Calculated properties

| Compound | Symmetry | Method | Debye temperature ΘD from the average sound velocity [K] |
|---|---|---|---|
| trigonal SrMg2SbBi | P3m1 | DFT (PBEsol) | 235.3 |
| trigonal barium calcium antimonide BaCa2Sb2 | P-3m1 | r2SCAN meta-GGA | 212.0 |
| rhombohedral Zr2SbS | R3m | DFT (PBEsol) | 373.9 |
| orthorhombic magnesium lead selenide MgPb4Se5 | Immm | PET-MAD-S 1.6 (machine-learned potential) | 187.7 |
| tetragonal rubidium gold hydride RbAuH3 | I4/mmm | DFT (PBEsol) | 180.9 |
| tetragonal cesium gold chloride Cs2AuCl | P4/mmm | DFT (PBEsol) | 130.9 |
| orthorhombic intermetallic TaAu5 | Cmmm | HSE06 hybrid DFT | 170.0 |
| monoclinic Ca4Cl5F3 | Pm | DFT (PBEsol) | 271.7 |